## G-phase Al$_{16}$Ni$_{7}$Ti$_{6}$
DFT-r2SCAN results
average Bader volume of Ti: 12.3 Å3
average Bader volume of Ni: 26.3 Å3
average Bader volume of Al: 9.1 Å3

## Tl4Pr3DyS8 (space group R-3m)
r²SCAN+rVV10 results
volume per atom: 27.5 Å^3/atom